r2SCAN meta-GGA gives V<sub>6</sub>Ge<sub>2</sub>P in P-62m a real part of the dielectric function at 633 nm of 2.6 and an ε″(633 nm) of 31.
r2SCAN meta-GGA predicts that Ca<sub>3</sub>Ag<sub>9</sub>Ga<sub>2</sub> in Immm has an Ag 4d electron count per atom (filled states) of 9.9, an Ag 4d-band center vs. E<sub>F</sub> (occupied states) of -4.99 eV, a Ga 4s electron count per atom (filled states) of 1.6, a Ga 4s-band center vs. E<sub>F</sub> (occupied states) of -6.23 eV, a Ga 4p electron count per atom (filled states) of 2.8 and a Ga 4p-band center vs. E<sub>F</sub> (occupied states) of -2.69 eV.
r2SCAN meta-GGA predicts that TiVGaC in P-3m1 has a lightness (L*) of 77, a CIELAB red-green coordinate a* of 0.00, a CIE b* of 2 and a C* (CIELAB color) of 2.
r2SCAN meta-GGA gives YPdBi in P63mc an electric field gradient V<sub>zz</sub> at Y of 1.90 ×10²¹ V/m², an EFG asymmetry parameter η at the Y site of 0.00, an electric field gradient V<sub>zz</sub> at Pd of -1.96 ×10²¹ V/m², an EFG asymmetry parameter η at the Pd site of 0.00, a magnitude of C<sub>Q</sub>(Pd) of 31.3 MHz and a highest-frequency Pd NQR line of 9.39 MHz.